First-principles data

| Formula | System | Functional | Remark | Result |
|---|---|---|---|---|
| clean (110)-oriented RuAl surface | surface Ru atom (bonded to 6 Al and 4 Ru, and to S of the adsorbate; 0.1 Å above the adsorbate-free surface's top heavy atom; one of 2 alike) beside intact adsorbed EtSH, adsorbed at a surface density of 1.00 × 10¹⁴ per cm² | r2SCAN+rVV10 | at best metastable, as a reacted form is lower | shortest bond length Ru-Al 2.58 Å; longest bond length Ru-Al 2.70 Å; shortest bond length Ru-Ru 2.93 Å; longest bond length Ru-Ru 3.08 Å; bond length Ru-S (to the adsorbate) 2.29 Å |
| amorphous InGaZnO4 (cooled at 3 K/ps) | O atom (neighbours Ga at 1.86 Å (which has 4 O), Ga at 1.99 Å (5 O), In at 2.23 Å (5 O), In at 2.28 Å (5 O); 2.23 Å from the defect) at an O vacancy holding one H (charge -1; as H on metal; the missing O was bonded to 3 In; nearest metals In at 1.6 Å, In at 2.1 Å, In at 2.2 Å, Ga at 2.9 Å and Ga at 3.5 Å) | r2SCAN ΔSCF | not checked against measurements; a learned potential made the glass; metals trap two of the electrons, and in HSE06 such forms are almost never as stable as charge +1; without the cell's charged background, about 0.2 eV higher per unit of positive charge | core-level O 1s binding-energy shift (relative to its element's mean in the defect-free film) 0.33 eV |
| beta-Si$_3$N$_4$ | $\mathrm{C_{Si}}$, charge -3, spin 1/2, about C1 symmetry, nucleus: Si with 4 N at 1.71 to 1.74 Å, 2.53 Å from the atom with the most spin | HSE06 | this charge is never the stable one | net spin on the atom (in its Voronoi cell) 0.022 electrons; net s spin on the atom (in its PAW sphere) 0.006 electrons; net p spin on the atom (in its PAW sphere) 0.009 electrons; net d spin on the atom (in its PAW sphere) 0.003 electrons |
| the aqueous equilibrium [Fe(CN)2(H2O)4] + CN⁻ ⇌ [Fe(CN)3(H2O)3]⁻ + H2O | ligand, in any protonation state: cyanide | r2SCAN-D4/SMD//B3LYP-D4 with no outer waters | the same calculation in ωB97M-V/SMD missed its lab check; the method's mean absolute error on like measurements is 8.8 log units; a species may have a lower form | log10 of the binding constant at 25 °C 6.7 |
| adsorbed tungsten cluster of 5 atoms on single-layer MoSe$_2$ | lowest in energy among the flat-lying isomers | r2SCAN+rVV10 | - | shortest W-W distance within the cluster 2.28 Å; shortest distance to a surface Se atom 2.47 Å; net Bader charge on the cluster 1.04 e; net Hirshfeld spin moment on the cluster 0.3 μB; adhesion energy against the free cluster frozen in this shape (positive if bound) 4.76 eV |
| La on Ta's site in amorphous Ta2N | mean over sites | r²SCAN | a learned potential made the glass | Bader charge of La 1.21 e; Bader volume of La 18.4 Å³; magnetic moment of La 0.0 μB; distance from La to its nearest atom 2.43 Å |
| gas-phase dissociative ionization e⁻ + Mo(NtBu)Br → Mo(NtBu)⁺ + Br + 2 e⁻ | - | ωB97M-V//ωB97X-D3(BJ) | not checked against measurements | thermochemical threshold energy at 0 K 10.30 eV |
| gaseous WO(NMe2)⁺ | singlet, cation of: (dimethylamido)oxotungsten | B2GP-PLYP-D3(BJ)//ωB97X-D3(BJ) | a ground state's spin is unsure | electronic energy of the triplet relative to the singlet 0.02 eV |